Calculated properties

formula	space group	theory	E_VBM − E_VBM(opposite spin) [eV]	absolute difference between majority- and minority-spin CBM energies [eV]
K₂CeScS₄	P2/m	r2SCAN+rVV10	1.99	0.06
Rb₂MgPaS₄	P2/m	r2SCAN+rVV10	2.19	0.23
Ba2HgPuS5	Cc	r2SCAN+rVV10	0.13	1.20